Fe<sub>3</sub>Co<sub>2</sub>(0001) slab in R-3m, No. 166, t<sub>film</sub> = 4.1 Å
functional: DFT (LDA)
remark: doubtful
DOS near E<sub>F</sub> (about ±0.2 eV): 0.965 states/eV per atom
spin polarisation near the Fermi level: -38.46 %

FeSb2 in Pnnm, (001) surface, 7.8 Å film
functional: DFT-PBEsol
remark: doubtful
E<sub>surf</sub>: 1.30 J/m2